Computed values

crystal  space group  case  method  remark  result
shorted metal-ferroelectric-metal structure of Pca2_1 ZrO2(001) with Mo(110) as top and bottom electrodes  -  8 cation planes thick, bcc Mo strained to fit the film, abrupt single-domain model, polarization counted from cubic fluorite, with 1/2 O removed for each outermost cation at its top interface, polarized toward the top interface  RPBE on r2SCAN+rVV10 geometries  the same calculation in HSE06 missed its lab check  conduction-band offset from the electrode Fermi level (P away from the interface) 1.21 eV; electron Schottky barrier height with polarization pointing toward the interface 0.90 eV; E_F − E_V at the interface that the polarisation points away from 2.76 eV; hole injection barrier at the electrode to which the polarization points 3.06 eV
heavily zinc-doped GaAlAs2 (P-4m2) with 12.5% aluminum-site substitution (1.4×10²¹ cm⁻³)  -  ordered-alloy model without spin-orbit coupling, periodic arrangement of neutral dopant atoms, undoped bulk r2SCAN cell dimensions  r2SCAN meta-GGA  not checked against measurements  Fermi velocity relative to that of the undoped band, corrected for supercell zone folding 1.01; retained spectral weight (unfolded band, Fermi surface) 80 %; Zn-projected weight of the band at E_F 5.1 %; band weight on replaced host atom (undoped, at FS) 1.1 %
AlN in the flat-layer P6_3/mmc-type hexagonal structure (planarity imposed), with Zn on 8.33% and Zr on 8.33% of cation sites  -  ε_xx = ε_yy = -1% referred to the wurtzite phase's (0001) plane, one SQS realization, Al40Zn4Zr4N48  HSE06 on r2SCAN+rVV10 geometries  not checked against measurements  highest occupied eigenvalue with the wurtzite film's set to zero (anion alignment) 1.04 eV; bottom of the conduction band relative to that in the wurtzite film after aligning at the anion sites 0.42 eV
MoSi2  I4/mmm  free-standing 0.59 nm thick (101) film, 6 atomic layers, both faces Si-terminated and cut 0.99 Å above the next Mo layer, with 7.4 N atoms/nm² adsorbed in an ordered layer on the top face  r2SCAN meta-GGA  partly reconstructed from the ideal cut; magnetic here, unlike the bulk, perhaps spuriously  relaxed d_1,2 (top layer = 1) 1.257 angstrom; relaxed d_2,3 (top layer = 1) 1.142 angstrom; relaxed d_3,4 (top layer = 1) 0.759 angstrom
pristine GaN(10-10)  -  ordered monolayer of the thiol C12H10S (R-SH → RS* + H*, R = biphenyl-4-yl, H* on a surface anion)  rev-vdW-DF2  this kind of calculation missed its lab check  surface coverage that minimizes the energy per molecule (out of 2.43, 3.04 and 4.06) 2.43 molecules/nm²
Ga replacing Al near the interface of an amorphous Al2O3 layer on amorphous In3GaZn2O8  -  0.5 Å into the amorphous Al2O3 from interface 1, at a site bonded to 4 O, Fermi level at the VBM of amorphous In3GaZn2O8, against α-Ga and fcc Al  HSE06 hybrid DFT  one site in one model; a hybrid's energy for a metal is a doubtful reference; not checked against measurements  formation energy (q = 0) 2.93 eV
thermal ALD of molybdenum films on Mo(110) from Mo(C6H6)2, with H2 as the second reactant  -  doses: 10 Pa for 2 s then 100 Pa for 10 s, with 5 s purges  a mean-field microkinetic model on r2SCAN+rVV10//rev-vdW-DF2 (worse than guessing on published processes)  this model missed its lab check; the model has no sink for the precursor's carbon, so any that stays limits growth; self-limited growth, with solid MoC favoured  net Mo growth per cycle at 100 °C 3.0 atoms/nm²
bare W(110)  -  Cl atom (bonded to 3 W of the surface) of reacted SiCl2 (split into ClSi (on W) and Cl (on W)), coverage 0.88 per nm²  RPBE ΔSCF on r2SCAN+rVV10 geometries  not checked against measurements; other products may be lower  ΔBE(Cl 2p3/2) vs. Cl bonded to Si in SiCl2(g) (adsorbate-free surface work function Φ added) -1.75 eV